DFT results

The (100) surface of Mg2Pd2In3 (C2/m) (9.1 Å film) was studied in DFT (PBEsol), where its electronic DOS in a window of about ±0.2 eV centered on the Fermi energy equals 0.411 states/eV per atom.

Within MACE-MPA-0 (machine-learned potential), Ta5Mo4Co (P4/mmm, #123) is found to have a min. optical phonon freq. at Γ (imag. as negative) of 36.46 cm-1.

Within DFT (PBEsol), a neutral interstitial C atom (C_{i}) in Mg4Bi3 (I-43d, #220) (28-site supercell) is found to have an electronic DOS in a window of about ±0.4 eV centered on the Fermi energy of 0.311 states/eV per atom.

Within DFT (PBEsol), the Sr3In2Sn2(010) surface (Immm, #71) (thickness t = 9.8 Å) is found to have an E_surf of 0.8 J m-2.

Fe on the Co site (Fe_{Co}) in YCo2Si2 (I4/mmm, #139) (x_Fe = 25%) was studied in r2SCAN meta-GGA, where its electronic DOS in a window of about ±0.4 eV centered on the Fermi energy equals 0.477 states/eV per atom.

Within PBEsol+D3, a sheet of SnAs (R3m) (3 layers) is found to have an E_vac − E_CBM of 4.5 eV.

Within MACE-MPA-0 (machine-learned potential), Ta on the Y site (Ta_{Y}) in CsCl-type YIn (1/16 substitution) is found to have a substitution energy of 2.7 eV.

Within HISS, the (100) surface of MgRuGa (Amm2) (14.7 Å film) (remark: doubtful: it includes the strain energy of another functional's geometry) is found to have an E_surf of 1.5 J m-2.